Simulation summary

According to r2SCAN, of the electrons alone, at long wavelengths, TaRb$_3$O$_4$ (Pnma, orthorhombic) has a refractive index anisotropy (Δn) of 0.002 and a refractive index n of 1.615.

At the r2SCAN, of the electrons alone, at long wavelengths level, grumiplucite (HgBi$_2$S$_4$) shows a refractive index anisotropy (Δn) of 0.286 and a refractive index n of 3.166.

According to r2SCAN, of the electrons alone, at long wavelengths, Bi$_2$Pb$_5$O$_4$F$_8$ (Imm2, orthorhombic) has a refractive index anisotropy (Δn) of 0.103 and a refractive index n of 2.097.

At the r2SCAN, of the electrons alone level, MgI3(SCN) (Pmn21) shows a refractive index anisotropy (Δn) of 0.994 and a refractive index n of 2.154.

At the r2SCAN, of the electrons alone level, CuYOSe (P4/nmm, tetragonal) shows a refractive index anisotropy (Δn) of 0.201 and a refractive index n of 2.648.

At the r2SCAN, of the electrons alone level, GeNCl (Pmmn, orthorhombic) shows a refractive index anisotropy (Δn) of 0.300 and a refractive index n of 2.178.

According to r2SCAN, of the electrons alone, at long wavelengths, Cs2NaAl3F12 (R-3m) has a refractive index anisotropy (Δn) of 0.005 and a refractive index n of 1.428.

According to r2SCAN, of the electrons alone, ThZnN$_2$ (Cmc2$_1$, orthorhombic) has a refractive index anisotropy (Δn) of 0.019 and a refractive index n of 2.681.